r²SCAN gives ReCl₃ in R-3m a r2SCAN gap without SOC of 1.01 eV.
r²SCAN gives BaSr₃Bi₄O₁₂ in P1 a r2SCAN gap without SOC of 0.64 eV.
r²SCAN gives CaRh₂P₂ in P3₂21 a r2SCAN gap without SOC of 0.17 eV.
r²SCAN gives BaZnSn2F8 in P-1 a r2SCAN gap without SOC of 3.91 eV.